## clean RuAl(110), surface Ru atom (bonded to 6 Al and 4 Ru, and to C of the adsorbate; 0.1 Å above the adsorbate-free surface's top heavy atom; one of 2 alike) beside reacted CF2 (split into CF (on Ru) and F (on Al)), surface coverage 1.00 nm⁻²
PBEsol ΔSCF on r²SCAN+rVV10 geometries results
remark: its lab check passed, but had no case like this; other products may be lower
Ru 3d5/2 BE shift from the substrate signal: 0.41 eV